According to r2SCAN + spin-orbit coupling, tetragonal indium tin telluride In$_2$SnTe in I-42d (remark: The undoped crystal's own electrons and holes change the coefficient by 10 μV/K or more up to 10¹⁹ per cm³ at 300 K, up to 10¹⁹ at 600 K and up to 10²⁰ at 900 K, and the second set's often at heavier doping and lower temperature too. Those values, of which some even have their sign reversed, hang on the gap, and on giving electrons and holes the same relaxation time. r2SCAN usually makes a gap too narrow. HSE06 gives these bands a gap of 0.19 eV) has a undoped carriers of each sign (300 K) of 3.3e+17 per cm³, a undoped carriers of each sign (600 K) of 1.6e+18 per cm³ and a undoped carriers of each sign (900 K) of 4.6e+18 per cm³.

According to r2SCAN + spin-orbit coupling, holes in L12 TaIr$_3$ (remark: The undoped crystal's own electrons and holes change the coefficient by 10 μV/K or more up to 10²¹ per cm³ at 300 K, up to 10²¹ at 600 K and up to 10²¹ at 900 K, and the second set's often at heavier doping and lower temperature too. Those values, of which some even have their sign reversed, hang on the overlap, and on giving electrons and holes the same relaxation time) has a Seebeck coefficient at 600 K (doping 1e+18 per cm³) of -2 μV/K, a Seebeck coefficient at 600 K (doping 1e+19 per cm³) of -2 μV/K, a Seebeck coefficient at 600 K (doping 1e+20 per cm³) of -2 μV/K and a Seebeck coefficient at 600 K (doping 1e+21 per cm³) of -2 μV/K.

According to r2SCAN+U, trigonal YCrTeO$_6$ in P-31c (at 300 K) has a lattice thermal conductivity (a) of 14 W/(m K), a lattice thermal conductivity (b) of 14 W/(m K) and a lattice thermal conductivity (c) of 9.5 W/(m K).

According to r2SCAN + spin-orbit coupling, holes in orthorhombic bismuth titanium oxide Bi$_2$TiO$_5$ in Pnma has a Seebeck coefficient at 900 K (doping 1e+18 per cm³) of 781 μV/K, a Seebeck coefficient at 900 K (doping 1e+19 per cm³) of 583 μV/K, a Seebeck coefficient at 900 K (doping 1e+20 per cm³) of 385 μV/K and a Seebeck coefficient at 900 K (doping 1e+21 per cm³) of 194 μV/K.

According to r2SCAN+U, (VO)2P2O7 in Pbcn (at 600 K) has a cubic forces at classical thermal displacements percent of harmonic of 19, a four phonon percent of heat carrying phonons scattering of 19 and a tunnelling percent of conductivity of 23.

According to r2SCAN + spin-orbit coupling, electrons in marcasite-type FeP$_2$ (remark: The undoped crystal's own electrons and holes change the coefficient by 10 μV/K or more up to 10¹⁸ per cm³ at 600 K and up to 10²⁰ at 900 K, and the second set's often at heavier doping and lower temperature too. Those values hang on the gap, and on giving electrons and holes the same relaxation time. r2SCAN usually makes a gap too narrow. HSE06 gives these bands a gap of 1.54 eV) has a Seebeck coefficient at 900 K (doping 1e+18 per cm³) of -191 μV/K, a Seebeck coefficient at 900 K (doping 1e+19 per cm³) of -276 μV/K, a Seebeck coefficient at 900 K (doping 1e+20 per cm³) of -344 μV/K and a Seebeck coefficient at 900 K (doping 1e+21 per cm³) of -179 μV/K.

According to r2SCAN + spin-orbit coupling, rhombohedral barium aluminum phosphide Ba$_3$Al$_3$P$_5$ in R-3c has a undoped Seebeck coefficient with scattering by density of states (900 K) of 245 μV/K.

At the HSE06 + spin-orbit coupling level, holes in monoclinic MgB$_{12}$C$_2$ in C2/c shows a highest power factor over relaxation time (with a coefficient of at least 100 microvolt per K, 300 K) of 19 ×10¹⁰ W/(m K² s).

According to HSE06 + spin-orbit coupling, cubic CsK$_2$Sb has a undoped Seebeck coefficient with scattering by density of states (900 K) of -845 μV/K.

At the r2SCAN + spin-orbit coupling level, electrons in orthorhombic Ba$_3$GeS$_5$ in Pnma shows a Seebeck coefficient at 600 K (doping 1e+18 per cm³) of -634 μV/K, a Seebeck coefficient at 600 K (doping 1e+19 per cm³) of -436 μV/K, a Seebeck coefficient at 600 K (doping 1e+20 per cm³) of -243 μV/K and a Seebeck coefficient at 600 K (doping 1e+21 per cm³) of -74 μV/K.

According to DFT (r2SCAN), In3SnO6 in R-3 (at 300 K) has a median free path (heat carriers) of 53 nm, a median speed (heat carriers) of 2.8 km/s and a median lifetime (heat carriers) of 15 ps.

At the DFT (r2SCAN) level, tetragonal barium gold indium oxide Ba$_2$AuInO$_4$ in P4/mmm shows a computed band gap of 2.1 eV.

At the DFT (r2SCAN) level, orthorhombic barium strontium titanium oxide Ba$_2$SrTi$_3$O$_9$ in Cmm2 shows a volume of 13 Å³ per atom.

At the DFT (r2SCAN) level, orthorhombic magnesium tantalum sulfide MgTa$_2$S$_4$ in Imm2 (at 600 K) shows a lattice thermal conductivity within one 100 nm grain (a) of 6.8 W/(m K), a lattice thermal conductivity within one 100 nm grain (b) of 1.8 W/(m K) and a lattice thermal conductivity within one 100 nm grain (c) of 6.1 W/(m K).

According to DFT (r2SCAN), tetragonal barium beryllium nitride BaBe$_2$N$_2$ in I4/mcm (at 300 K) has a median speed (heat carriers along the worst direction) of 2.5 km/s and a median lifetime (heat carriers along the worst direction) of 9.5 ps.

At the DFT (r2SCAN) level, AlPO4 in P21 (remark: signs depend on the cell's orientation) shows a Pockels coefficient (r22) of -0.08 pm/V and a Pockels coefficient (r32) of 0.00 pm/V.